BeCd2ZnTe4 in #160 was studied in PET-OMAD-S (machine-learned potential), where its Voigt–Reuss–Hill shear modulus equals 18.24 GPa, its Hill-averaged Young's modulus equals 48.25 GPa, its c11 equals 68.74 GPa, its c12 equals 30.13 GPa, its c13 equals 30.61 GPa and its c33 equals 90.95 GPa.

Within GFN1-xTB (tight binding), Ga2AlAs3 in #21 is found to have a Voigt–Reuss–Hill shear modulus of 28.46 GPa, a Hill-averaged Young's modulus of 73.57 GPa, a ν_VRH of 0.292, a calculated Vickers hardness (empirical relation) of 4.298 GPa, a longitudinal wave velocity of the polycrystalline aggregate of 4.560 km s⁻¹ and a transverse acoustic velocity vT in polycrystalline form of 2.470 km s⁻¹.

nickel metasilicate in #161 was studied in PET-OMat-S (machine-learned potential), where its Voigt–Reuss–Hill shear modulus equals 127.9 GPa, its Hill-averaged Young's modulus equals 322.1 GPa, its c11 equals 439.6 GPa, its c12 equals 158.0 GPa, its c13 equals 108.7 GPa and its c33 equals 383.9 GPa.

Within PBEsol, PbAl2HfSe6 in #148 is found to have a Voigt–Reuss–Hill shear modulus of 25.17 GPa, a Hill-averaged Young's modulus of 63.00 GPa, a c11 of 94.10 GPa, a c12 of 30.20 GPa, a c13 of 21.13 GPa and a c33 of 59.16 GPa.

K2HfRuO6 in #225 was studied in SevenNet-0 (machine-learned potential), where its Voigt–Reuss–Hill shear modulus equals 87.80 GPa, its Hill-averaged Young's modulus equals 226.3 GPa, its c11 equals 329.2 GPa, its c12 equals 103.3 GPa, its c44 equals 74.12 GPa and its ν_VRH equals 0.289.

Within Stillinger-Weber (force field), Zn2Hg2SeTe3 in #25 is found to have a Voigt–Reuss–Hill shear modulus of 17.92 GPa, a Hill-averaged Young's modulus of 48.05 GPa, a highest Γ-point phonon frequency of the simulation cell of 295.3 1/cm, a ν_VRH of 0.341, a longitudinal wave velocity of the polycrystalline aggregate of 3.252 km s⁻¹ and a transverse acoustic velocity vT in polycrystalline form of 1.598 km s⁻¹.

Cd2Y in #227 was studied in MACE-MPA-0 (machine-learned potential), where its Voigt–Reuss–Hill shear modulus equals 25.48 GPa, its Hill-averaged Young's modulus equals 63.31 GPa, its c11 equals 77.97 GPa, its c12 equals 22.38 GPa, its c44 equals 24.05 GPa and its ν_VRH equals 0.242.

Within SevenNet-l3i5 (machine-learned potential), In2AlGaSe4 in #1 is found to have a Voigt–Reuss–Hill shear modulus of 11.02 GPa, a Hill-averaged Young's modulus of 27.91 GPa, a highest Γ-point phonon frequency of the simulation cell of 355.9 1/cm, an excess enthalpy over a mechanical mixture of Cc InAlSe2 and Cc InGaSe2 of 1.380 meV per atom, a ν_VRH of 0.266 and a longitudinal wave velocity of the polycrystalline aggregate of 2.701 km s⁻¹.